Calculated properties

[r²SCAN+rVV10] monoclinic BaAgAuBi₂(100) surface (P2₁/m), Au termination above Ba: surface energy = 0.7 J m⁻²
[r²SCAN with HSE06 band edges] CdGa4P4S (R3m), interstitial H: trap level Et − Ev (+/-) = 1.30 eV, trap depth Ec − Et (+/-) = 1.06 eV
[hybrid DFT (HSE06)] Cu₂HgSiSe₂.₅S₁.₅ (Pmn2₁), random solid solution: theoretical band-gap bowing = 0.02 eV
[DFT (r2SCAN)] tetragonal Sc₃Ir₄Zn(110) surface (P4/mmm), Sc₃Ir₄Zn termination above Sc₃Ir₄Zn: scalar surface stress ½ Tr f (positive if tensile) = 3.0 N/m
[DFT (r2SCAN)] β-ZnP₂O₆(100) surface, a half layer of O termination above O and 2 P, from the bulk band edges: EA = 5.0 eV
[DFT (r2SCAN)] ZrO2 (Pca21): NN Zr–O separation = 2.04 Å
[DFT (r2SCAN)] rhombohedral RbSbF₆(11-20) surface (R-3), F termination above F and F: perpendicular relaxation of the outermost fluorine atoms away from the slab's central plane = 0.01 Å
[r²SCAN with HSE06 band edges] beta-Ga2Se3 (Cc), Ga on Se's site, site 4a at 0.13 0.41 0.36 (remark: further charges may be stable): ZPL energy for hole capture by the 0 charge state = 1.26 eV, relaxation energy E_rel (hole capture, initial charge 0) = 0.34 eV, mean phonon energy ħω for hole capture at q = 0 = 18 meV, classical hole capture barrier (q = 0) = 0.63 eV, PL peak position for radiative hole capture by the 0 charge state = 0.92 eV, emission FWHM at 300 K for hole capture in charge state 0 = 0.32 eV